Computed values

Cs$_2$SrCd$_2$Te$_4$ (C2/m)
functional: r2SCAN+rVV10
square root of the a-axis mean-square displacement of Cd at 298 K: 0.135 angstrom
Cd rms displacement from equilibrium along b, ⟨u_b²⟩^(1/2), at 298 K: 0.136 angstrom
rms vibrational amplitude of cadmium in the c direction at 298 K: 0.161 angstrom
square root of the a-axis mean-square displacement of Te at 298 K: 0.132 angstrom
Te rms displacement from equilibrium along b, ⟨u_b²⟩^(1/2), at 298 K: 0.126 angstrom
rms vibrational amplitude of tellurium in the c direction at 298 K: 0.132 angstrom

Ca$_9$O$_2$F$_{14}$ (P$\bar{3}$)
functional: r²SCAN
rms vibrational amplitude of calcium in the c direction at 298 K: 0.084 angstrom
Ca RMS displacement ⊥ c at 298 K: 0.086 angstrom
rms vibrational amplitude of oxygen in the c direction at 298 K: 0.087 angstrom
O RMS displacement ⊥ c at 298 K: 0.082 angstrom
rms vibrational amplitude of fluorine in the c direction at 298 K: 0.103 angstrom
F RMS displacement ⊥ c at 298 K: 0.105 angstrom

Rb$_2$Co$_3$S$_4$ (Ibam)
functional: r²SCAN
square root of the a-axis mean-square displacement of S at 298 K: 0.111 angstrom
S rms displacement from equilibrium along b, ⟨u_b²⟩^(1/2), at 298 K: 0.110 angstrom
rms vibrational amplitude of sulfur in the c direction at 298 K: 0.115 angstrom

RbIn$_3$Cr$_2$O$_8$(OH)$_6$ (R$\bar{3}$m)
functional: r²SCAN
rms vibrational amplitude of oxygen in the c direction at 298 K: 0.120 angstrom
O RMS displacement ⊥ c at 298 K: 0.124 angstrom
rms vibrational amplitude of hydrogen in the c direction at 298 K: 0.203 angstrom
H RMS displacement ⊥ c at 298 K: 0.153 angstrom

CaCrP$_2$O$_7$ (P$\bar{1}$)
functional: r2SCAN+U
square root of the a-axis mean-square displacement of Ca at 298 K: 0.092 angstrom
Ca rms displacement from equilibrium along b, ⟨u_b²⟩^(1/2), at 298 K: 0.080 angstrom
rms vibrational amplitude of calcium in the c direction at 298 K: 0.128 angstrom
square root of the a-axis mean-square displacement of Cr at 298 K: 0.077 angstrom
Cr rms displacement from equilibrium along b, ⟨u_b²⟩^(1/2), at 298 K: 0.074 angstrom
rms vibrational amplitude of chromium in the c direction at 298 K: 0.099 angstrom

Li2TaNbO6 (R3)
functional: r²SCAN
rms vibrational amplitude of lithium in the c direction at 298 K: 0.134 angstrom
Li RMS displacement ⊥ c at 298 K: 0.113 angstrom
rms vibrational amplitude of tantalum in the c direction at 298 K: 0.056 angstrom
Ta RMS displacement ⊥ c at 298 K: 0.060 angstrom
rms vibrational amplitude of niobium in the c direction at 298 K: 0.058 angstrom
Nb RMS displacement ⊥ c at 298 K: 0.061 angstrom

Ba$_2$NiZrS$_5$ (Cmc2$_1$)
functional: r2SCAN+rVV10
square root of the a-axis mean-square displacement of Zr at 298 K: 0.096 angstrom
Zr rms displacement from equilibrium along b, ⟨u_b²⟩^(1/2), at 298 K: 0.098 angstrom
rms vibrational amplitude of zirconium in the c direction at 298 K: 0.110 angstrom
square root of the a-axis mean-square displacement of S at 298 K: 0.094 angstrom
S rms displacement from equilibrium along b, ⟨u_b²⟩^(1/2), at 298 K: 0.104 angstrom
rms vibrational amplitude of sulfur in the c direction at 298 K: 0.118 angstrom

perovskite LuCrO$_3$
functional: r2SCAN+U
square root of the a-axis mean-square displacement of Lu at 298 K: 0.056 angstrom
Lu rms displacement from equilibrium along b, ⟨u_b²⟩^(1/2), at 298 K: 0.067 angstrom
rms vibrational amplitude of lutetium in the c direction at 298 K: 0.063 angstrom
square root of the a-axis mean-square displacement of Cr at 298 K: 0.052 angstrom
Cr rms displacement from equilibrium along b, ⟨u_b²⟩^(1/2), at 298 K: 0.052 angstrom
rms vibrational amplitude of chromium in the c direction at 298 K: 0.053 angstrom

MgHf$_2$O$_5$ (Cmcm)
functional: r²SCAN
square root of the a-axis mean-square displacement of O at 298 K: 0.094 angstrom
O rms displacement from equilibrium along b, ⟨u_b²⟩^(1/2), at 298 K: 0.074 angstrom
rms vibrational amplitude of oxygen in the c direction at 298 K: 0.075 angstrom

CuIn3Sb2Te2 (P-4m2)
functional: r2SCAN+rVV10
rms vibrational amplitude of tellurium in the c direction at 298 K: 0.111 angstrom
Te RMS displacement ⊥ c at 298 K: 0.109 angstrom

MgCdSi2As4 (I-4)
functional: r²SCAN
rms vibrational amplitude of magnesium in the c direction at 298 K: 0.125 angstrom
Mg RMS displacement ⊥ c at 298 K: 0.110 angstrom
rms vibrational amplitude of cadmium in the c direction at 298 K: 0.127 angstrom
Cd RMS displacement ⊥ c at 298 K: 0.116 angstrom
rms vibrational amplitude of silicon in the c direction at 298 K: 0.088 angstrom
Si RMS displacement ⊥ c at 298 K: 0.090 angstrom

HoPS (Pnma)
functional: r²SCAN
square root of the a-axis mean-square displacement of Ho at 298 K: 0.069 angstrom
Ho rms displacement from equilibrium along b, ⟨u_b²⟩^(1/2), at 298 K: 0.068 angstrom
rms vibrational amplitude of holmium in the c direction at 298 K: 0.079 angstrom
square root of the a-axis mean-square displacement of P at 298 K: 0.084 angstrom
P rms displacement from equilibrium along b, ⟨u_b²⟩^(1/2), at 298 K: 0.080 angstrom
rms vibrational amplitude of phosphorus in the c direction at 298 K: 0.080 angstrom

Na$_3$PaSn$_2$S$_6$ (C2/m)
functional: r²SCAN
square root of the a-axis mean-square displacement of Sn at 298 K: 0.154 angstrom
Sn rms displacement from equilibrium along b, ⟨u_b²⟩^(1/2), at 298 K: 0.154 angstrom
rms vibrational amplitude of tin in the c direction at 298 K: 0.129 angstrom
square root of the a-axis mean-square displacement of S at 298 K: 0.122 angstrom
S rms displacement from equilibrium along b, ⟨u_b²⟩^(1/2), at 298 K: 0.124 angstrom
rms vibrational amplitude of sulfur in the c direction at 298 K: 0.115 angstrom

LuSn$_2$ (Cmcm)
functional: r²SCAN
square root of the a-axis mean-square displacement of Lu at 298 K: 0.084 angstrom
Lu rms displacement from equilibrium along b, ⟨u_b²⟩^(1/2), at 298 K: 0.088 angstrom
rms vibrational amplitude of lutetium in the c direction at 298 K: 0.089 angstrom
square root of the a-axis mean-square displacement of Sn at 298 K: 0.091 angstrom
Sn rms displacement from equilibrium along b, ⟨u_b²⟩^(1/2), at 298 K: 0.106 angstrom
rms vibrational amplitude of tin in the c direction at 298 K: 0.088 angstrom

Tl2SnO3 (Pnma)
functional: r²SCAN
square root of the a-axis mean-square displacement of O at 298 K: 0.101 angstrom
O rms displacement from equilibrium along b, ⟨u_b²⟩^(1/2), at 298 K: 0.087 angstrom
rms vibrational amplitude of oxygen in the c direction at 298 K: 0.103 angstrom

Ba2SrF6 (Immm)
functional: r²SCAN
square root of the a-axis mean-square displacement of Ba at 298 K: 0.088 angstrom
Ba rms displacement from equilibrium along b, ⟨u_b²⟩^(1/2), at 298 K: 0.088 angstrom
rms vibrational amplitude of barium in the c direction at 298 K: 0.089 angstrom
square root of the a-axis mean-square displacement of Sr at 298 K: 0.092 angstrom
Sr rms displacement from equilibrium along b, ⟨u_b²⟩^(1/2), at 298 K: 0.088 angstrom
rms vibrational amplitude of strontium in the c direction at 298 K: 0.086 angstrom

PaS$_2$I (Pmmn)
functional: r2SCAN+rVV10
square root of the a-axis mean-square displacement of Pa at 298 K: 0.078 angstrom
Pa rms displacement from equilibrium along b, ⟨u_b²⟩^(1/2), at 298 K: 0.082 angstrom
rms vibrational amplitude of protactinium in the c direction at 298 K: 0.099 angstrom
square root of the a-axis mean-square displacement of S at 298 K: 0.091 angstrom
S rms displacement from equilibrium along b, ⟨u_b²⟩^(1/2), at 298 K: 0.091 angstrom
rms vibrational amplitude of sulfur in the c direction at 298 K: 0.108 angstrom

Sr$_4$FeRuO$_8$ (Cmmm)
functional: r2SCAN+U
square root of the a-axis mean-square displacement of Ru at 298 K: 0.051 angstrom
Ru rms displacement from equilibrium along b, ⟨u_b²⟩^(1/2), at 298 K: 0.060 angstrom
rms vibrational amplitude of ruthenium in the c direction at 298 K: 0.051 angstrom
square root of the a-axis mean-square displacement of O at 298 K: 0.094 angstrom
O rms displacement from equilibrium along b, ⟨u_b²⟩^(1/2), at 298 K: 0.088 angstrom
rms vibrational amplitude of oxygen in the c direction at 298 K: 0.095 angstrom

CaAl$_{12}$Si$_4$O$_{27}$ (P$\bar{3}$)
functional: r²SCAN
rms vibrational amplitude of calcium in the c direction at 298 K: 0.090 angstrom
Ca RMS displacement ⊥ c at 298 K: 0.109 angstrom
rms vibrational amplitude of aluminum in the c direction at 298 K: 0.056 angstrom
Al RMS displacement ⊥ c at 298 K: 0.055 angstrom
rms vibrational amplitude of silicon in the c direction at 298 K: 0.051 angstrom
Si RMS displacement ⊥ c at 298 K: 0.050 angstrom

NiCN$_2$ (P6$_3$/mmc)
functional: r²SCAN
rms vibrational amplitude of nickel in the c direction at 298 K: 0.068 angstrom
Ni RMS displacement ⊥ c at 298 K: 0.074 angstrom
rms vibrational amplitude of carbon in the c direction at 298 K: 0.067 angstrom
C RMS displacement ⊥ c at 298 K: 0.080 angstrom
rms vibrational amplitude of nitrogen in the c direction at 298 K: 0.069 angstrom
N RMS displacement ⊥ c at 298 K: 0.090 angstrom

GaZrMoO6 (P42nm)
functional: r2SCAN+U
rms vibrational amplitude of gallium in the c direction at 298 K: 0.062 angstrom
Ga RMS displacement ⊥ c at 298 K: 0.071 angstrom
rms vibrational amplitude of zirconium in the c direction at 298 K: 0.066 angstrom
Zr RMS displacement ⊥ c at 298 K: 0.079 angstrom
rms vibrational amplitude of molybdenum in the c direction at 298 K: 0.057 angstrom
Mo RMS displacement ⊥ c at 298 K: 0.061 angstrom

Ba$_4$LaMn$_3$O$_{12}$ (R$\bar{3}$m)
functional: r2SCAN+U
rms vibrational amplitude of oxygen in the c direction at 298 K: 0.117 angstrom
O RMS displacement ⊥ c at 298 K: 0.107 angstrom

NbNiP (Pnma)
functional: r²SCAN
square root of the a-axis mean-square displacement of Nb at 298 K: 0.056 angstrom
Nb rms displacement from equilibrium along b, ⟨u_b²⟩^(1/2), at 298 K: 0.061 angstrom
rms vibrational amplitude of niobium in the c direction at 298 K: 0.057 angstrom
square root of the a-axis mean-square displacement of Ni at 298 K: 0.070 angstrom
Ni rms displacement from equilibrium along b, ⟨u_b²⟩^(1/2), at 298 K: 0.068 angstrom
rms vibrational amplitude of nickel in the c direction at 298 K: 0.070 angstrom

LiPdAlF$_6$ (P$\bar{3}$1c)
functional: r²SCAN
rms vibrational amplitude of fluorine in the c direction at 298 K: 0.103 angstrom
F RMS displacement ⊥ c at 298 K: 0.095 angstrom